First-principles data

GGA-PBEsol run on ThPd5 (space group P-62m) finished: Allen–Dynes logarithmic average frequency = 6.6 meV, electron–phonon coupling constant times mean square phonon energy = 27 meV²